Crystal  Space group  Functional  Result
CrP2RhSr  I-4m2, No. 119  DFT (r2SCAN)  field gradient Vzz (Sr) -3.05 ×10²¹ V/m²; field gradient's asymmetry (Sr) 0.00; quadrupole coupling size (Sr) 22.5 MHz; highest NQR line (Sr) 3.75 MHz; field gradient Vzz (Cr) 1.99 ×10²¹ V/m²; field gradient's asymmetry (Cr) 0.00
Sr2Cu3InGe4  P-4m2  DFT (r2SCAN)  field gradient Vzz (Sr) 2.89 ×10²¹ V/m²; field gradient's asymmetry (Sr) 0.51; quadrupole coupling size (Sr) 21.3 MHz; highest NQR line (Sr) 3.48 MHz; field gradient Vzz (In) -4.84 ×10²¹ V/m²; field gradient's asymmetry (In) 0.00
C15H9BrClF4IO3  P-1, No. 2  r2SCAN+rVV10  field gradient Vzz (I) -124 ×10²¹ V/m²; field gradient's asymmetry (I) 0.34; quadrupole coupling size (I) 2070 MHz; highest NQR line (I) 608 MHz; field gradient Vzz (Br) 75.2 ×10²¹ V/m²; field gradient's asymmetry (Br) 0.08
BaSc2Bi2S  P4/mmm  r2SCAN+rVV10  field gradient Vzz (S) 2.71 ×10²¹ V/m²; field gradient's asymmetry (S) 0.00; quadrupole coupling size (S) 4.56 MHz; highest NQR line (S) 2.28 MHz